Calculated properties

NbW2Si6 in Fmmm, -1% uniaxial strain along [001]
functional: PBEsol
length of lattice vector a: 4.558 Å
lattice parameter b: 7.942 Å
length of lattice vector c: 13.53 Å
D_calc: 8.530 g/cm^3
average nearest-neighbor distance: 2.605 Å
minimum first-shell distance around W: 2.597 Å

orthorhombic HfGeTa2O8 in Pmm2
functional: r²SCANh
calculated minimum direct energy gap: 2.140 eV

rhombohedral Mg2Au3Zn in R-3m
functional: MACE-MPA-0 (machine-learned potential)
remark: without LO-TO splitting
maximum zone-center phonon frequency (no LO-TO splitting): 251 cm-1

monoclinic KCrP2S7 in C2
functional: LDA
remark: doubtful: it includes the strain energy of another functional's geometry
E_f: -0.65 eV/atom

monoclinic FePd3B4 in Cm
functional: MACE-MPA-0 (machine-learned potential)
arithmetic mean of the Voigt and Reuss shear moduli: 48.91 GPa
Young's modulus E in the Hill approximation: 135.3 GPa
Hill-averaged Poisson ratio: 0.383
longitudinal wave velocity of the polycrystalline aggregate: 5.521 km/s
transverse sound velocity vt of the polycrystalline aggregate: 2.401 km/s
Debye temperature derived from elastic moduli: 371.9 K

cubic ZnTe, biaxially strained by -1% in the (001) plane
functional: PBE
remark: doubtful
εs: 11.8
expt.: unstrained ZnTe (zincblende, F-43m): static permittivity 10.4

cubic BaTiO3 in Pm-3m
functional: GW (G0W0@PBE)
calculated bandgap: 3.06 eV
expt.: band gap 3.41 eV (thermal gap from high-temperature equilibrium conductivity (above 600 C), conductivity minimum vs PO2)

ZrPtS2Se2, 2D form
functional: GFN1-xTB (tight binding)
remark: doubtful: this method may have relaxed the cell to another structure than the given one; without LO-TO splitting
maximum zone-center phonon frequency (no LO-TO splitting): 318 cm-1

orthorhombic Sc2TaNbO8 in Pnc2
functional: LDA
calculated bandgap: 2.83 eV

In2SbBi in P4mm, +0.75% biaxial strain in the (001) plane
functional: PBE+D3(BJ)
lattice strain Δd/d0 of the (001) planes: -1.160 %

monoclinic Ge13Si3 in Cm, uniaxial strain ε = -0.5% along [010]
functional: Tersoff (force field)
strain energy: 0.254 meV/atom
uniaxial stress σ (positive in tension): -0.722 GPa

monoclinic Li2ScYS4 in C2/m, with the lattice vectors of Li2ScBiS4
functional: MS2
remark: doubtful
CBM effective mass: 0.57 m0

NaAuCl2 in Amm2
functional: SevenNet-l3i5 (machine-learned potential)
E_f: -0.84 eV/atom

orthorhombic CdZn3O4 in Amm2
functional: PW91
cell volume per atom: 13.9 Å^3/atom

trigonal WReS3Se in P3m1
functional: PBE
remark: doubtful: it includes the strain energy of another functional's geometry
E_f: -0.48 eV/atom

trigonal TaMoS3Se in P3m1
functional: PBE+D3(BJ)
E_f: -0.98 eV/atom

BaSrMg4Bi4 in P-3m1
functional: PBE+D3
calculated bandgap: 0.36 eV

tetragonal In2PSb in P-4m2, +2.4% shear, axes [100] and [001]
functional: PBEsol
minimum optical phonon frequency ω_min at the Γ point (imaginary modes negative): 43.92 cm-1

rhombohedral CaCN2 in R-3m, uniaxial strain ε = +2.4% along [11-20]
functional: PBEsol
average high-frequency dielectric constant: 3.362
zero-frequency electronic refractive index (directional average): 1.834

MoAg in Pmma
functional: PBE
DOS within ~0.2 eV of EF: 0.845 states/eV per atom
Fermi velocity averaged over the Fermi surface: 3.731 10⁵ m/s

tetragonal Fe8Ni4As5 in I4/m
functional: PBE
net magnetic moment μ: 0.88 Bohr magnetons per atom

orthorhombic Al3AsSb2 in Imm2, with the lattice vectors of Ga3AsSb2
functional: PBE+D3
calculated minimum direct energy gap: 1.008 eV

Ca2TiMnO6 in P4/mmm, on the lattice of Sr2TiMnO6
functional: PBE
net magnetic moment μ: 0.30 Bohr magnetons per atom

tetragonal SrHfO3
functional: MACE-MPA-0 (machine-learned potential)
remark: without LO-TO splitting
maximum zone-center phonon frequency (no LO-TO splitting): 787 cm-1